DFT results

Compound; Case; Functional; Result
second transition state in the aqueous cleavage of the Si-F bond of Si(OH)3-F by H3PO4; "3 further explicit waters, etchant at 1 mol/L, associative path; at this point: Si-F breaks and H transfer"; B3LYP-D4/C-PCM; "r(Si–F_leaving) 2.161 angstrom; imaginary frequency magnitude 196 cm-1"
gaseous SiF(NMe2)3; -; PBE0-D3(BJ); "r(Si-F) between the central atom and the ligand 1.608 angstrom; r(Si-N) between the central atom and the ligand 1.701 angstrom; q_IAO of the central Si 1.64 e; Bader charge of the central Si atom 3.20 e"
gaseous SiF3(NHEt); -; PBE0-D3(BJ); "r(Si-F) between the central atom and the ligand 1.575 angstrom; r(Si-N) between the central atom and the ligand 1.669 angstrom; q_IAO of the central Si 1.99 e; Bader charge of the central Si atom 3.29 e"
the product complex of the gas-phase ligand exchange RuF5 + SiH2Cl2 → RuHF4 + SiHCl2F; quartet; ωB97X-D3(BJ); "Si-F bond distance (bond that forms during the reaction) 1.58 angstrom; Si–F Mayer BO (bond made in the reaction) 1.17"
gaseous SiF2(SH); name: difluoro(sulfanyl)silicon; ωB97X-D3(BJ); "center-to-ligand Si-F separation 1.596 angstrom; distance between the silicon and sulfur atoms 2.124 angstrom; F–Si–F valence angle 107 °; min ∠F-Si-S 105 °; widest angle at silicon between Si–F and Si–S bonds 112 °"
the reactant complex of the gas-phase reaction HF + Si(OH)3(Si(OH)3) → SiH(OH)3 + SiF(OH)3; "singlet; second reactant: a molecular model of an oxygen vacancy, which is an Si-Si bond; surface modeled: silica"; ωB97X-D3(BJ); "Si-F bond distance (bond that forms during the reaction) 3.54 angstrom; Si–F Mayer BO (bond made in the reaction) 0.02"
first transition state in the aqueous cleavage of the Si-F bond of SiH(SiH3)2-F (a cluster model of silicon after a halogen's etch) by OH⁻; "3 further explicit waters, etchant at 1 mol/L, associative path; at this point: Si-O forms and 2 H transfers"; B3LYP-D4/C-PCM; "r(Si–F_leaving) 1.679 angstrom; imaginary frequency magnitude 723 cm-1; d(Si–O) of the forming bond 2.505 angstrom; ∠(incoming group···central atom–leaving group) 176 °"
second transition state in the aqueous cleavage of the Si-F bond of Si(SiH3)3-F (a cluster model of silicon after a halogen's etch) by NH3; "3 further explicit waters, etchant at 1 mol/L, associative path; at this point: Si-F breaks"; B3LYP-D4/C-PCM; "r(Si–F_leaving) 2.227 angstrom; imaginary frequency magnitude 110 cm-1"